## MgHfAu2 [Fm-3m, no. 225], on the lattice of MgHfPd2
HSE06 results
average DOS within approximately ±0.2 eV of the Fermi level: 0.370 states/eV per atom
average vF: 8.046 10⁵ m/s

## CaSnTe2 [C2/m, no. 12]
r2SCAN results
V/N: 32.6 Å³/atom